Simulation summary

Crystal  Case  Method  Remark  Result
decomposition of CH$_2$NH$_2$* into CH$_2$NH* and H* over Ni/Si-terminated NiSi(010) (lattice constants ordered b < a < c)  -  optB88-vdW//rev-vdW-DF2  the same calculation in rev-vdW-DF2 missed its lab check  E$_a$ from the adsorbed reactant 0.92 eV
reaction MoH2Cp2* → MoH2(cyclo[CCHCHCHCH])(Cp)* + H* on Mo(110) precovered with 6.8 O per nm²  1.75 nm² surface supercell  optB88-vdW//rev-vdW-DF2  the same calculation in rev-vdW-DF2 missed its lab check on clean surfaces' barriers; an adsorbate's ring lies on the surface, and has nearly left its metal  E$_a$ from the adsorbed reactant 1.34 eV
the reaction CH* → C* + H* on Si-terminated tetragonal WSi2(112) precovered with 4.8 Cl per nm²  1.24 nm² cell  optB88-vdW//rev-vdW-DF2  the same calculation in rev-vdW-DF2 missed its lab check on clean surfaces' barriers; the surface itself rearranges  E$_a$ from the adsorbed reactant 1.86 eV; reverse activation energy relative to the separately adsorbed products 0.63 eV; transition-state energy relative to that on the clean surface, both referenced to the gas phase -0.03 eV
CH$_3$NH$_2$* → CH$_2$NH$_2$* + H* step on a η2-CuAl(001) slab with Al/Cu termination, Miller indices referred to axes b < c < a  -  RPBE//rev-vdW-DF2  -  E$_a$ from the adsorbed reactant 1.64 eV; E$_{TS}$ relative to the gas-phase reactant 0.84 eV
reaction Hf(N(CH3)2)3(NH)* → Hf(N(CH3)2)3N* + H* on Hf/N-terminated HfN(100)  -  r2SCAN+rVV10//rev-vdW-DF2  the same calculation in rev-vdW-DF2 missed its lab check  E$_a$ from the adsorbed reactant 1.64 eV
the reaction NO* → N* + O* on Al/Cu-terminated θ-CuAl2(101)  -  r2SCAN+rVV10//rev-vdW-DF2  the same calculation in rev-vdW-DF2 missed its lab check  E$_a$ from the adsorbed reactant 0.10 eV
splitting of surface-bound SiH$_2$I$_2$ into adsorbed SiH$_2$I and one iodine adatom on the silicon-terminated (110) face of Mo$_3$Si precovered with 17.0 oxygen atoms per square nanometer  1.35 nm² surface supercell  RPBE//rev-vdW-DF2  the surface itself rearranges; the layer rearranges into a lower form than its reference; it may split as it lands; the layer has a lower arrangement that the search missed; counts from the reactant's rearranged layer; the top may be too high, as its layer is in a higher form than the reactant's; the search may have missed a lower arrangement of the layer; may include a further rebuilding of the surface; only an estimate, as no saddle converged  E$_a$ from the adsorbed reactant 1.69 eV
reaction Ru(CH2CHCHCH2)(PhEt)* → Ru(CH2CHCHCH)(PhEt)* + H* on Ru(0001) precovered with 7.5 H per nm²  1.59 nm² cell, PhEt: ethylbenzene  rev-vdW-DF2  this method missed its lab check on clean surfaces' barriers; a bond is so stretched that an adsorbate may be little more than its pieces; the barrier may be far too high, as the path may not begin at the reactant's lowest pose  E$_a$ from the adsorbed reactant 0.73 eV